Computed values

HSE06+BSE run on MgGeTeO6 (space group P312) finished: lowest direct exciton binding energy = 0.705 eV, lowest optically allowed excitonic transition energy = 4.150 eV, index of refraction at 589 nm (excitons included) = 1.915